Computed values

Al4AsBi3 (R3m, rhombohedral) by r2SCAN → ΔEf -0.11 eV atom⁻¹
InAg6Al (P-6m2, hexagonal) by MS0 (remark: doubtful: it includes the strain energy of another functional's geometry) → ΔEf -0.10 eV atom⁻¹
ZnAl3 (C2/m, monoclinic) by HSE06 → ΔEf 0.02 eV atom⁻¹
HfVSi (P4/nmm, tetragonal) by PBEsol+SOC (remark: doubtful: it includes the strain energy of another functional's geometry) → ΔEf -0.77 eV atom⁻¹